DFT results

formula; space group; system; theory; remark; result
cyclo[C(CHCH3)CHCH(O)CHCHCH](ads) + O(ads) → cyclo[C(CHCH2)CHCH(O)CHCHCH](ads) + OH(ads) on Mo(111); -; -; rev-vdW-DF2; not checked against measurements; reaction energy at infinite separation of the adsorbed species 0.29 eV
•Si≡C_3 centre near the polar-face 4H-SiC/SiO2 interface; -; 0.8 Å into the 4H-SiC from interface 1, the Si face, (0001), of 4H-SiC against SiO2, total charge 0, reaction: Si-H → bare Si + H in a nearby bond; HISS; "one path at one site in one model; the bonds that change differ from those named; an end point may not be fully relaxed; the path dips below its end; a lower spin state wasn't relaxed; the same calculation in HSE06 missed its lab check"; E_a,rev 1.92 eV
a free-standing (100) film of 6 cation layers cut from polar orthorhombic (Pca21) HfO2; -; polar axis c, with 4 H2O taken up on each face per 25 Å² cell; PBEsol on r2SCAN+rVV10 geometries; not checked against measurements; "E − E_ref (ref.: bulk monoclinic P21/c with isolated H2O at 0 K) -226.7 meV per cation; relative energy of the parent bulk polymorph, referenced to bulk monoclinic P21/c 60.0 meV per cation"
free pair of neutral lithium and arsenic atoms; -; lowest electronic state found, relative to the separate atoms; scalar-relativistic Hartree-Fock; not checked against measurements; "interaction potential at an internuclear distance of 1.4 Å 6.801 eV; interaction potential at an internuclear distance of 1.5 Å 4.688 eV; interaction potential at an internuclear distance of 1.6 Å 3.147 eV; interaction potential at an internuclear distance of 1.8 Å 1.271 eV; interaction potential at an internuclear distance of 2 Å 0.079 eV"
H_O (one H on an O site) in amorphous In-Ga-Zn oxide with In:Ga:Zn = 3:1:1; -; charge +1, with H bonded to In at 1.85 Å, In at 2.04 Å, and 2.68 Å from the nearest O; r2SCAN; "a learned potential made the glass; this method's wavenumbers just missed their lab check"; "highest hydrogen mode frequency, harmonic 1471 cm-1; H Bader charge -0.45 e"
α-cristobalite SiO2(101) with 4.9 single silanols per nm²; -; "surface O atom (bonded to Si, and to Hf of the adsorbate; 0.4 Å below the adsorbate-free surface's top heavy atom) beside the adsorbed product of the step O-Hf(C5H5)(NMe2)(OH)* + H2O → O-Hf(C5H5)(OH)2* + HNMe2 (earlier: HfCp(NMe2)3 binds at O-H and loses NMe2 as HNMe2, then H2O replaces the grafted group's NMe2 with OH, releasing HNMe2), coverage 0.61 per nm²"; HSE06 ΔSCF on r2SCAN+rVV10 geometries; "its lab check passed, but had no case like this; the product may have lower forms"; "E_B(O 1s) (adsorbate-free surface E_vac = 0, calibrated to one experimental line) 536.84 eV; O 1s binding energy shift relative to the substrate peak -1.12 eV"
amorphous indium gallium oxide with an atomic In:Ga ratio of 3:1; -; "O atom (bonded to 4 In; 3.48 Å from the defect) at interstitial H (charge -1; as H on metal; nearest metals In at 1.8 Å, In at 2.0 Å, Ga at 3.3 Å, Ga at 3.4 Å and Ga at 3.5 Å)"; r2SCAN; "such values missed their lab check; a learned potential made the glass; usually not the lowest form at this charge; includes a lasting rearrangement of the glass"; "NQCC C_Q for ¹⁷O 2.45 MHz; electric field gradient asymmetry parameter 0.84"
non-crystalline InGaZnO4; -; one H2O molecule, at one cell's lowest site, centred 2.01 Å from the nearest atom of the undisturbed glass, closest contact H to O 1.46 Å; r2SCAN+rVV10; "not checked against measurements; a learned potential made the glass; for the intact gas, which may also react with the glass"; "ΔE_sol (free gas → dissolved state, negative if exothermic) -0.42 eV; zero-point energy correction to the solution energy 0.12 eV"
bixbyite Y2O3; -; Mg dopant on an Y site, on the 24d site with 6 O neighbours at a mean 2.28 Å; HSE06; -; "d_min(Mg–O), q = +3 2.02 angstrom; Δr(Mg) from the lattice site, q = +3 0.47 angstrom; d_min(Mg–O), q = +2 2.02 angstrom; Δr(Mg) from the lattice site, q = +2 0.51 angstrom; d_min(Mg–O), q = +1 2.12 angstrom; Δr(Mg) from the lattice site, q = +1 0.27 angstrom"
random bcc W0.833Re0.167 at a shear displacement of b/2 on the (110) plane (b = 1/2[1-11]); -; without segregation; PBEsol on r2SCAN geometries; not checked against measurements; GSFE 1507 mJ/m²
Al-Zr compound Al3Zr; I4/mmm; vacancies created by randomly removing Al atoms, D023 structure, 5.8 per 100 lattice sites, or 8% of the Al sites, atoms at rest, averaged over directions; PBEsol + Kubo-Greenwood; not checked against measurements; "residual electrical resistivity 123 uOhm cm; ρ_res/c (c = defect concentration) 21 μΩ cm per % of sites"
the gas-phase reaction GeMe3(StBu) → GeMe3(SH) + Me2C=CH2; -; -; transition-state theory on ωB97M-V//PBE0-D3(BJ); not checked against measurements; "decadic logarithm of k∞ in s⁻¹ at a temperature of 200 °C -12.7; decadic logarithm of k∞ in s⁻¹ at a temperature of 300 °C -8.0; decadic logarithm of k∞ in s⁻¹ at a temperature of 400 °C -4.7"
wurtzite AlN with Sc on 16.7% of the cation sites; -; (0001) film at +2% biaxial strain, one quasi-random Al40Sc8N48 cell, uniform polarization reversal through the layered hexagonal structure; LDA; -; half the switched polarization along c 111.0 μC/cm²
ionizing collision of an electron with a free InF2Br molecule producing InF2 + Br⁺ + 2e; -; -; CCSD(T)//ωB97X-D3(BJ); not checked against measurements; thermochemical onset at 0 K 14.82 eV
amorphous Si3N4 with surface densities of 4.3 NH2 and 4.3 NH per nm²; -; "reaction Mo(CO)6 → Mo(CO)5* + CO at a full inhibitor layer of benzotriazole (bound by benzotriazole + NH2* → C6H4N3* + NH3; 3.4 per nm²), 1.16 nm² cell, gas at 10 Pa"; transition-state theory on rev-vdW-DF2//r2SCAN+rVV10; "not checked against measurements; a higher saddle may lie on the way; from a constrained structure, not a true saddle; its edge-sharing tetrahedra may be unusually reactive; one patch of a glass that a learned potential made; the constraint may raise the top; the slab has a lower form; with estimated vibrations"; log10 of the first-order rate constant for reaction of the adsorbed species, in s⁻¹, at 250 °C -21.4
the gas-phase reaction BH2(vinyl) → BH3 + C2H2; -; -; r2SCAN-D4//PBE0-D3(BJ); not checked against measurements; 298 K reaction enthalpy 221.4 kJ mol⁻¹
Si; -; Ru interstitial defect, charge -1, spin 1/2, about D2d symmetry, nucleus: Ru with 10 Si at 2.44 to 2.73 Å, part of the defect and with the most spin; r2SCAN on HSE06 geometries; not checked against measurements; ¹⁰¹Ru nuclear quadrupole coupling constant e²qQ/h -65.8 MHz
carbon substituting for selenium in a free-standing black-phosphorus-like puckered GeSe monolayer; -; -; HSE06; not checked against measurements; formation energy when neutral (from graphite and solid Se) 4.04 eV
gaseous HfCp2(OH)⁻; -; singlet, anion of: bis(cyclopentadienyl)(hydroxo)hafnium; ωB97X-D3(BJ); "more diffuse functions might bind the anion more; the ion is at best metastable"; "shortest Hf–C bond length (central atom to ligand) 2.384 angstrom; longest center-to-ligand Hf–C distance 2.547 angstrom; r(Hf-O) 2.061 angstrom; angle subtended at Hf by the centres of the cyclopentadienyl rings 139 degrees; minimum angle between the Hf–Cp and Hf–O axes 109 degrees; widest angle at hafnium between a cyclopentadienyl ring centroid and oxygen 112 degrees"
H at an interstitial site in amorphous Ga-Zn oxide (Ga:Zn = 1:5 at. ratio); -; -; HISS; "a learned potential made the glass; not checked against measurements; some of its traps are shallow in r2SCAN, and may ionise in a larger cell"; std. dev. over samples of the +1/-1 transition energy level, most stable site for each charge 0.19 eV
cubic perovskite SrTiO3; -; Fe dopant on a Ti site; HSE06; "less sure for a partly filled d or f shell; the host's gap is unsure; this method missed its lab check"; "transition level (+1/-1) above E_v 0.81 eV; transition level (+1/-1) below E_c 2.52 eV; double acceptor level (-1/-2) above E_v 2.81 eV; double acceptor level (-1/-2) below E_c 0.52 eV"
CF4* dissociation to CF3* + F* at the (111) surface of copper; -; -; optB88-vdW//rev-vdW-DF2; not checked against measurements; reaction energy at infinite separation of the adsorbed species 0.13 eV
gas-phase reaction GaH2(tBu) → GaH + isobutane; -; -; ωB97M-V; -; "transition-state imaginary wavenumber (magnitude) 874 cm-1; transition-state Ga-H bond length (bond being broken) 1.537 angstrom; transition-state Ga-C bond length (bond being broken) 2.374 angstrom; TS C-H bond distance (bond being made) 1.947 angstrom"
V_O defect in amorphous Ga-Zn oxide, Ga/Zn = 1/1; -; -; r2SCAN; "a learned potential made the glass; not checked against measurements"; standard deviation over sites of the lowest single-hop vacancy migration barrier, charge +2 0.37 eV